First-principles data

DFT-HSE06 run on corundum (Al₂O₃), Sr_Al defect, charge -1, Sr relaxed off the site finished: interatomic distance from Sr to each of its 3 nearest O among the neighbours of Sr and of its original site = 2.13 angstrom, Sr–O stretching force constant for the 3 nearest O atoms among the neighbors of Sr and of its initial site = 14.6 eV/Å², length of the 4th to 6th shortest Sr···O contacts among O atoms neighboring Sr or its site before relaxation = 2.44 angstrom, stretching constant k(Sr–O) for the 4th–6th nearest O among atoms neighboring Sr or its starting site = 2.9 eV/Å²
RPBE ΔSCF on r²SCAN+rVV10 geometries run on pristine W(110), C atom (bonded to 3 H and O) of intact adsorbed MeOH, coverage 0.88 per nm² (remark: its lab check passed, but had no case like this) finished: Fermi-referenced C 1s XPS binding energy calibrated to a single measured peak = 286.51 eV